We ran r2SCAN+D3(BJ) on Ba2H3Br in P-3m1 and found that its formation energy is -1.24 eV per atom.

We ran PET-OMat-S (machine-learned potential) on SrLa2Ag in P4mm and found that its formation energy is -0.11 eV per atom.

We ran PET-OMat-S+D3(BJ) (machine-learned potential) on MgZn5Se4Te2 in P31m and found that its formation energy is -0.65 eV per atom.

We ran PET-OMat-S (machine-learned potential) on SrFe2Sb2 in P-3m1 and found that its formation energy is -0.10 eV per atom.

We ran PET-OMat-S (machine-learned potential) on La2CuZnN in P4/mmm and found that its formation energy is -0.54 eV per atom.

We ran PET-OMAD-S (machine-learned potential) on Ca2PbTe3 in P-3m1 and found that its formation energy is -1.20 eV per atom.

When CSi3 in Pmmn is calculated with HSE, the formation energy is 0.16 eV per atom.

We ran DFT-LDA on ZnC2N2S2 in C2/m (remark: doubtful: it includes the strain energy of another functional's geometry) and found that its formation energy is 0.04 eV per atom.

We ran rVV10 on Zr2SnSe6 in P-3m1 and found that its formation energy is -0.97 eV per atom.

We ran r2SCAN+SOC on Hf3NbGa2N2 in P3m1 and found that its formation energy is -1.10 eV per atom.

When ScLuO3 in P-6m2 is calculated with r²SCAN, the formation energy is -3.63 eV per atom.

We ran WC on CdPbSn2S3Se in Pm (remark: doubtful: it includes the strain energy of another functional's geometry) and found that its formation energy is -0.47 eV per atom.

When Ta2Sn in I4/mmm is calculated with mBEEF, the formation energy is -0.05 eV per atom.

We ran DFT-LDA on RbLiCd3O4 in Cm (remark: doubtful: it includes the strain energy of another functional's geometry) and found that its formation energy is -1.44 eV per atom.

When HfTaTi2N4 in Cmmm is calculated with PET-OMAD-S (machine-learned potential), the formation energy is -1.75 eV per atom.

When zinc cyanamide in I-4m2 is calculated with DFT-LDA, the formation energy is -0.21 eV per atom.

When In3Al2P5 in I-4m2 is calculated with r²SCAN, the formation energy is -0.50 eV per atom.

When BaNaMg2In2 in P-3m1 is calculated with HSE, the formation energy is -0.23 eV per atom.

When Cs2SrZn2Se3S in Cm is calculated with HSE, the formation energy is -1.35 eV per atom.

When Ti2TaPb in P4/mmm is calculated with PET-OMAD-S (machine-learned potential), the formation energy is -0.07 eV per atom.

When Sc2InO in R-3m is calculated with DFT-LDA (remark: doubtful: it includes the strain energy of another functional's geometry), the formation energy is -1.95 eV per atom.

We ran GGA-PBEsol on ZrTiSi2 in Pmc21 and found that its formation energy is -0.90 eV per atom.

When Sr3La2O5Te in P4/mmm is calculated with DFT-LDA, the formation energy is -2.85 eV per atom.

We ran SCAN on Si3CSn2 in Imm2 (remark: doubtful: it includes the strain energy of another functional's geometry) and found that its formation energy is 0.53 eV per atom.